Simulation summary

Q: What does HSE give for a native oxygen interstitial in ordered Hf0.5Zr0.5O2 (Pc, no. 7) (total magnetic moment 1 μB for q = +1 and 0 μB for q = 0) (remark: one charge is never the lowest (negative U); the host also self-traps holes; such energies were too low in their lab check)?
A: The vertical valence-band-to-defect transition energy, initial charge +1 is 2.15 eV.

Task: estimate the DFT-LDA result for (Mg, Ti) co-doped layered hexagonal AlN with 16.7% Mg and 16.7% Ti on the cation sites, layers held flat (on a wurtzite-phase (0001) template at -3% epitaxial strain, single quasirandom Al32Mg8Ti8N48 supercell) (remark: not checked against measurements).
Answer: unit-cell edge length a 3.073 Å and lattice parameter c 4.494 Å

Q: What does rev-vdW-DF2 give for the reaction SiF* → F* + Si* on Si-terminated HfSi(210) (axes b < c < a)?
A: The d_TS(F-Si), breaking bond is 2.25 Å, the magnitude of the imaginary frequency at the transition state in the rigid-slab approximation is 117 cm^-1, the transition-state net Bader charge of the adsorbate is -0.67 e and the E_ZPE(TS) − E_ZPE(IS) is -0.01 eV.

Task: estimate the r2SCAN on HSE06 geometries result for Mg on Al's site next to Zn on Al's site in alpha-Al2O3 (R-3c) (charge -1, spin 1/2, about C1 symmetry, nucleus: Mg with 6 O at 1.93 to 2.09 Å, part of the defect, 1.98 Å from the atom with the most spin) (remark: HSE06, which gave the structure, may spread the hole too far).
Answer: Voronoi atomic spin population ρ -0.001 electrons

Q: What does r²SCAN give for an O atom (bonded to 1 In and 2 Ga; 3.54 Å from the defect) at interstitial H (charge -1; as a hydroxyl; nearest metals Ga at 2.4 Å, Zn at 2.4 Å, In at 2.7 Å, Ga at 3.0 Å and Ga at 3.0 Å) in amorphous In-Ga-Zn oxide (In:Ga:Zn = 1:3:2) (remark: not checked against measurements; a learned potential made the glass; metals trap two of the electrons, and in HSE06 such forms are almost never as stable as charge +1; without the cell's charged background, about 0.2 eV higher per unit of positive charge; with the core hole its sign may differ)?
A: The initial-state ΔBE(O 1s) vs. the O mean in the defect-free film is -0.29 eV and the change in the atom's initial-state O 1s binding energy on introducing the defect is -0.36 eV.

Task: estimate the r2SCAN+rVV10//rev-vdW-DF2 result for MoCp(CO)2(NO) adsorbed on Mo(321) precovered with 10.8 NH per nm² (1.67 nm² cell) (remark: the same calculation in rev-vdW-DF2 missed its lab check on clean surfaces; the surface itself rearranges; an adsorbed state may be short-lived; it may split as it lands; it binds differently on the clean surface).
Answer: change in adsorption energy relative to the clean surface (positive = weaker binding) 5.03 eV

Task: estimate the PW6B95-D3(BJ)//ωB97X-D3(BJ) result for gas-phase ligand exchange between TaHBr4 and SiH4 to form TaH2Br3 and SiH3Br (remark: not checked against measurements).
Answer: enthalpy of the singlet transition state relative to the separated reactants at 298 K 75.9 kJ mol⁻¹

Q: What does detailed balance with unit sticking on r2SCAN+rVV10//rev-vdW-DF2 give for CH3NH2 on aluminum-terminated D0₂₃-structured ZrAl3(110) (remark: the same calculation in rev-vdW-DF2 missed its lab check on binding energies)?
A: The common logarithm of the desorption rate coefficient k_des in s⁻¹ at 200 °C is 4.1, the common logarithm of the desorption rate coefficient k_des in s⁻¹ at 300 °C is 6.2 and the common logarithm of the desorption rate coefficient k_des in s⁻¹ at 400 °C is 7.7.

Q: What does r2SCAN-D4/SMD//B3LYP-D4 give for the aqueous cleavage of the Ge-O bond of Ge(OH)3-OGe(OH)3 (a cluster model of GeO2) by acid hydrolysis with H3O⁺ (4 further explicit waters, etchant at 1 mol/L, associative path) (remark: this method missed its lab check; probably too high, as the hydronium must stay beside the bond)?
A: The Gibbs free energy of association of the separated reactants into the reactant complex at 25 °C is 8.9 kJ mol⁻¹, the ΔG_TS1 relative to the sum of the isolated reactants (Ge–O bond making, T = 25 °C) is 31.6 kJ mol⁻¹, the Gibbs free energy of the first intermediate (adduct) relative to the separated reactants at 25 °C is 23.9 kJ mol⁻¹, the free energy of intermediate 2 (an adduct) with respect to the isolated reactants at 25 °C is 31.6 kJ mol⁻¹, the relative free energy ΔG of the adduct INT3 at 25 °C with the separated reactants as reference is 34.4 kJ mol⁻¹ and the Gibbs free energy change at 25 °C on going from the separated reactants to transition state 4 (breaking of the Ge-O bond) is 37.8 kJ mol⁻¹.

Q: What does harmonic transition-state theory on RPBE//rev-vdW-DF2 give for the reaction Ti(CH3CH(CH3)O)3* → Ti(CH3CH(CH3)O)2* + CH3CH(CH3)O* on Si/Ti-terminated C54-TiSi2(131) (axes a < b < c) (remark: the barrier may be too low, as DFT didn't follow the whole path)?
A: The log₁₀ of the forward rate constant k_f (s⁻¹) at 200 °C is -2.7, the log₁₀ of the forward rate constant k_f (s⁻¹) at 300 °C is -0.1, the log₁₀ of the forward rate constant k_f (s⁻¹) at 400 °C is 1.8 and the log10 of the reverse rate coefficient in s⁻¹ per surface site at 300 °C, for unit coverages of the reacting species is 1.6.

Q: What does ωB97M-V//ωB97X-D3(BJ) give for gaseous CrO2Et2 (name: diethyldioxochromium) (remark: not checked against measurements; unsure, as CCSD(T) disagrees)?
A: The adiabatic IE with rearrangement upon ionization is 7.64 eV, the vertical EA is 2.15 eV, the adiabatic electron affinity EA_ad is 2.71 eV and the VDE of the anion is 3.10 eV.

Q: What does r2SCAN with semicore states give for a Zn atom (bonded to 5 O at 1.93 to 2.31 Å) in amorphous InGaZnO_x (In/Ga/Zn molar ratio 2/1/3) (quenched structure 3, no defects) (remark: such values missed their lab check; a learned potential made the glass; the sign means little, as η is near 1)?
A: The C_Q(⁶⁷Zn) is 24.6 MHz.

Q: What does harmonic transition-state theory on r2SCAN+rVV10//rev-vdW-DF2 give for AlH(CH3)2* → Al(CH3)2* + H* on Ni-precovered Al/Ni-terminated NiAl(110) (22.4 Ni/nm²) (0.94 nm² surface supercell) (remark: the same calculation in rev-vdW-DF2 missed its lab check on clean surfaces' barriers; may include the slab's own magnetism; an adsorbed state may be short-lived)?
A: The log10 of the reverse rate coefficient in s⁻¹ per surface site at 300 °C, for unit coverages of the reacting species is 9.4.

Q: What does LC-ωPBE-D3(BJ)/SMD//B3LYP-D4 give for the aqueous cleavage of the Si-N bond of Si(NH2)3-N(CH3)SiH3 (a cluster model of SiCN) by HF with H3O⁺ (3 further explicit waters, etchant at 1 mol/L, its parts already together, associative path) (remark: this method missed its lab check)?
A: The Gibbs free energy of the first intermediate (adduct) relative to the separated reactants at 25 °C is -58.7 kJ mol⁻¹, the ΔG(separated reactants → TS2) at 25 °C with 2 H transfers in TS2 is -57.0 kJ mol⁻¹, the free energy of intermediate 2 (an adduct) with respect to the isolated reactants at 25 °C is -99.6 kJ mol⁻¹ and the relative free energy ΔG of the adduct INT3 at 25 °C with the separated reactants as reference is -101.0 kJ mol⁻¹.

Q: What does LC-ωPBE-D3(BJ)/SMD//B3LYP-D4 give for the oxidative attack of aqueous ClO⁻ on the Ge–Si bond of the Ge(SiH3)2(OH)–SiH3 cluster model of SiGe (3 additional explicit water molecules, 1 M etchant, single-step oxidation, alternative to the lowest pathway found) (remark: this method missed its lab check; only the oxidant's O transfer was searched, and its Cl transfer may be much faster; ωB97M-V's barriers for Ge and SiGe are far above those from measured etch rates)?
A: The overall free-energy barrier ΔG‡ (25 °C, largest climb from the reactants or any earlier minimum) is 47.0 kJ mol⁻¹.

Q: What does r2SCAN with semicore states give for a Zn atom (bonded to 4 O at 1.96 to 2.06 Å) (the highest in coupling of 3 such) in amorphous Ga-Zn-O with Ga:Zn = 1:5 (quenched structure 4, no defects) (remark: such values missed their lab check; a learned potential made the glass)?
A: The C_Q(⁶⁷Zn) is 24.6 MHz.